| formula | system | theory | remark | Bader charge of the reacting Mo atom at the transition state [e] | Bader charge of the reacting O atom at the transition state [e] | Bader charge of the reacting Hf atom at the transition state [e] | Bader charge of the reacting Cl atom at the transition state [e] |
|---|---|---|---|---|---|---|---|
| bare Mo(110) | reaction [C4H7O]* + HfCl4 → Cl* + [C4H7O]HfCl3* at a full inhibitor layer of butanal (bound by butanal → C4H7O* + ½ H2; 5.9 per nm²), less one molecule per cell,, 1.54 nm² cell | r²SCAN+rVV10 | an inhibitor lifts off the surface, over an unknown barrier; an unconfirmed saddle; includes a rearrangement of the surface | 0.36 | -1.20 | 2.49 | -0.69 |